SrGePN3 [C2/m] by r2SCAN meta-GGA → energy of formation -0.69 eV/atom
Cu5ScO4 [Pc] by r2SCAN meta-GGA → energy of formation -1.29 eV/atom